orthorhombic TiSi2 (titanium silicide) (space group Fddd), freestanding 1.21-nm-diameter nanowire oriented along the [100] direction, bulk lattice parameters ordered a < b < c, periodic unit Ti13Si26 with 39 atoms, at 300 K, I ∥ wire axis by DFT (r2SCAN) (remark: not checked against measurements; partly reconstructed from the ideal cut) → ballistic conductance at E − EF = -0.2 eV 5.98 G₀, ballistic conductance at E − EF = -0.1 eV 6.04 G₀, ballistic conductance at E − EF = +0.1 eV 4.73 G₀, ballistic conductance at E − EF = +0.2 eV 4.92 G₀
gaseous RuH2(CO)2, name: dicarbonyldihydridoruthenium by ωB97M-V//ωB97X-D3(BJ) (remark: not checked against measurements) → IP_vert 8.60 eV, adiabatic ionisation energy to the rearranged cation 7.95 eV, vertical electron affinity 0.79 eV, EA_adiab 1.40 eV, vertical photodetachment energy of the anion 3.41 eV
CH3C(CH3)NH* → CH3C(CH3)N* + H* on N/Ti-terminated TiN(100) by RPBE//rev-vdW-DF2 (remark: not checked against measurements) → reaction energy for separately adsorbed reactants and products 0.49 eV
gas-phase oxidative addition of HI to Pt(CH3)2 to form PtH(CH3)2I by collision theory for hard spheres 5 Å across (remark: not checked against measurements; no saddle was found, and the real rate may be far lower; may be far slower at low pressure) → upper bound on log10(k∞/cm³ molecule⁻¹ s⁻¹) at 100 °C -9.6, upper bound on log10(k∞/cm³ molecule⁻¹ s⁻¹) at 200 °C -9.6, upper bound on log10(k∞/cm³ molecule⁻¹ s⁻¹) at 300 °C -9.5, upper bound on log10(k∞/cm³ molecule⁻¹ s⁻¹) at 400 °C -9.5
gas-phase dissociative electron attachment e⁻ + ZrCp2Me2 → ZrCp2Me + CH3⁻ by B2GP-PLYP-D3(BJ)//ωB97X-D3(BJ) (remark: not checked against measurements) → thermochemical threshold Eth(0 K) 2.68 eV
cubic V3Ga2N (vanadium gallium nitride) (space group P4132), geometry optimized at the r²SCAN level by r2SCAN + Boltzmann transport with a constant mean free path (remark: not checked against measurements; a lower, magnetic state may exist) → orbital contribution to the transverse MR ratio (3-axis avg., B·λ = 100 T·nm) 5.0 %, orbital contribution to the transverse MR ratio (3-axis avg., B·λ = 1000 T·nm) 120 %, longitudinal orbital MR (three-axis average, field × mean free path = 100 T nm) 1.6 %, longitudinal orbital MR (three-axis average, field × mean free path = 1000 T nm) 20 %
cubic Si (space group Fd-3m), substitutional Bi solute on the Si site at a coherent (111) twin boundary, net charge 0, dopant plus its carrier, as at high doping levels by r2SCAN (VASP) → V_rel (far from the fault) 13.3 Å³
amorphous InGaZnO4 (cooled at 3 K/ps), O atom (bonded to 3 Ga; 3.94 Å from the defect) at interstitial H (charge +1; as a hydroxyl; nearest metals Ga at 2.3 Å, Zn at 2.4 Å, Zn at 2.5 Å, Ga at 2.6 Å and Zn at 3.2 Å) by HSE06 on r2SCAN geometries (remark: such values missed their lab check; a learned potential made the glass) → oxygen-17 quadrupolar coupling C_Q 5.36 MHz
ZnO (P63mc) with F on 1.39% of the O sites (5.9×10²⁰ cm⁻³), periodic array of neutral dopants, at the undoped r2SCAN lattice, no spin-orbit coupling by LAK on r2SCAN geometries (remark: the same calculation in HSE06 missed its lab check) → Fermi level relative to the valence band maximum 2.264 eV, increase in the optical absorption threshold energy 0.889 eV, electron Drude effective mass 0.401 mₑ, unscreened plasma frequency 1.42 eV
OH-terminated a-WO3 (4.1 OH/nm²) as a model for tungsten native oxide, reaction [C4H12NSi]H* + HfCl4 → [C4H12NSi]HfCl3* + HCl at a full inhibitor layer of bis(dimethylamino)dimethylsilane (bound by SiMe2(NMe2)2 + 2 H* → SiC4H13N* + C2H7N; 2.0 per nm²), supercell area 1.46 nm², p_gas = 10 Pa by transition-state theory on HSE06-D3(BJ)//r2SCAN+rVV10 (remark: not checked against measurements; a product has no bond to the surface, and might desorb; from a constrained structure, not a true saddle; one patch of a glass that a learned potential made; other bonds change too; the products lie above the transition state; the reference layer relaxed to a lower form; with estimated vibrations) → log10 of the site-normalised net rate (s⁻¹) at 150 °C, parallel reactions not considered -4.2, log10 of the site-normalised net rate (s⁻¹) at 250 °C, parallel reactions not considered -0.8, log10 of the site-normalised net rate (s⁻¹) at 350 °C, parallel reactions not considered -0.2
neutral As atom interacting with a neutral Y atom in vacuum, lowest state identified, spin-unrestricted SCF by scalar-relativistic r2SCAN → spin-squared expectation value ⟨S²⟩ at 0.3 Å 0.00, spin-squared expectation value ⟨S²⟩ at 0.35 Å 0.00, spin-squared expectation value ⟨S²⟩ at 0.4 Å 0.00, spin-squared expectation value ⟨S²⟩ at 0.45 Å 0.00, spin-squared expectation value ⟨S²⟩ at 0.5 Å 0.00, spin-squared expectation value ⟨S²⟩ at 0.6 Å 2.01
amorphous Si3N4 with areal densities of 4.3 × 10¹⁴ NH2/cm² and 4.3 × 10¹⁴ NH/cm², Hf atom (bonded to 4 O, and to 2 N of the surface) of intact adsorbed Hf(OMe)4, surface coverage 0.86 nm⁻² by r2SCAN on r2SCAN+rVV10 geometries (remark: one small patch, and a learned potential made the glass; the surface is metastable, as it has a lower form) → ground-state QTAIM charge of Hf 2.57 e, QTAIM charge of Hf in the presence of the core hole, including the hole's charge 2.68 e, increase in the adsorbate's Bader electron population with the core hole (an overestimate of the charge transfer) 0.31
ZnO (P63mc) with Sr on 2.78% of the Zn sites (1.2×10²¹ cm⁻³), periodic array of neutral dopants, at the undoped r2SCAN lattice, no spin-orbit coupling by DFT (r2SCAN) (remark: the same calculation in HSE06 missed its lab check) → theoretical dopant-induced band-gap change ΔEg between host-derived band edges 0.075 eV
the gas-phase protolysis CoCp2 + HCl → CoCpCl + CpH by PBE0-D3(BJ)//ωB97X-D3(BJ) (remark: the same calculation in ωB97M-V missed its lab check on transition metals' reaction enthalpies) → enthalpy of reaction at 298 K -5.6 kJ/mol
SiClCH2CHCH2_ad → SiCH2CHCH2_ad + Cl_ad on δ-Ni2Si (100) (Ni-terminated, axes b < a < c) by r2SCAN+rVV10//rev-vdW-DF2 (remark: the same calculation in rev-vdW-DF2 missed its lab check) → Ea from the adsorbed reactant 0.31 eV
step with initial state cyclo[C(C(CH)(CH2))CCHC(CH2)CHCH]* and final state cyclo[C(C(C)(CH2))CCHC(CH2)CHCH]* + H* on Ru (10-15) by harmonic transition-state theory on r2SCAN+rVV10//rev-vdW-DF2 (remark: the same calculation in rev-vdW-DF2 missed its lab check on barriers) → log10 of the forward rate constant in s⁻¹ at 200 °C 4.9, log10 of the forward rate constant in s⁻¹ at 300 °C 6.4, log10 of the forward rate constant in s⁻¹ at 400 °C 7.5, log10 of the reverse reaction rate per site in s⁻¹ at unit coverages and 300 °C 3.4
slab model of the cubic HfO2 (110) surface (Fm-3m, free-standing, 7 cation layers), adsorbate-free, no symmetry breaking allowed by one-shot HSE06 on r2SCAN+rVV10 orbitals and geometries (remark: not checked against measurements; keeps its phase only while its symmetry is held; the k-mesh can miss a band edge) → EA (bulk band edge, mean of both faces) 0.85 eV
an isolated pair of neutral Rb atoms, lowest electronic state found, relative to the separate atoms by scalar-relativistic MP2 (remark: not checked against measurements) → interatomic potential at 0.3 Å 8714.8 eV, interatomic potential at 0.35 Å 5883.1 eV, interatomic potential at 0.4 Å 4077.2 eV, interatomic potential at 0.45 Å 2949.9 eV, interatomic potential at 0.5 Å 2203.5 eV, interatomic potential at 0.6 Å 1184.8 eV
elementary step CHCHCCO* + * → C2H2* + CCO* on Cu(111) by rev-vdW-DF2 (remark: this method missed its lab check) → Ea from the adsorbed reactant 1.23 eV
the aqueous cleavage of the Si-N bond of SiH(NH2)2-NHSiH3 (a cluster model of hydrogen-rich nitride or polysilazane) by F⁻, 3 further explicit waters, etchant at 1 mol/L, associative path by DLPNO-CCSD(T)/CBS//B3LYP-D4 plus ωB97M-V/SMD solvation (remark: this method missed its lab check) → free energy of the pre-reaction complex with respect to the isolated reactants at 25 °C 28.2 kJ/mol, ΔG of TS1 for Si-F bond formation at 25 °C with respect to the separate reactants 56.5 kJ/mol, Gibbs free energy of the first intermediate (adduct) relative to the separated reactants at 25 °C 36.0 kJ/mol, G(TS2) − G(separated reactants) for H transfer at 25 °C 69.4 kJ/mol, G(INT2, adduct) − G(separated reactants) at 25 °C 67.7 kJ/mol, ΔG(TS3, Si–N cleavage) vs. separated reactants at 25 °C 74.5 kJ/mol
layer of NO adsorbed on the silicon-terminated (021) face of ZrSi2 (indexed with c < a < b), surface cell area 0.92 nm² by rev-vdW-DF2 (remark: lies above a mixture of thinner and denser layers in rev-vdW-DF2) → work function of the adsorbate-covered surface at 3.3 per nm² 4.75 eV, q_Bader per adsorbate (average, 3.3 nm⁻²) -2.23 e
Gd-substituted wurtzite Al0.75Sc0.25N (16.7% cation-site substitution), 0 GPa, Al28Sc12Gd8N48 quasirandom supercell, single configuration by DFT (r2SCAN) (remark: the same calculation in r2SCAN+rVV10 missed its lab check) → electromechanical coupling coefficient k_t² 16.4 %
oxygen vacancy in amorphous Ga–Zn–O (Ga:Zn = 1:2), simulation cell of 156 atoms, sample ID 5, Fermi level at the conduction band bottom, energies vs. ½O2 by DD-PBE0 (remark: a learned potential made the glass; not checked against measurements) → sum of the lowest formation energy and the long-range migration barrier, charge +2 5.97 eV
SiO2 on (001)-oriented Si, added F atom (bonded to 1 Si at 1.58 Å; 2.7 Å into the amorphous SiO2 from the interface) at a Si dangling bond (backed by three O) with added F (charge 0; 2.9 Å into the amorphous SiO2 from the interface) in a stack by PBEsol ΔSCF on HSE06 geometries (remark: atoms' shifts narrowly missed their lab check; one small model of the interface) → binding energy of the fluorine 1s core level with respect to the top of the silicon valence band, calibrated on one measured line 687.09 eV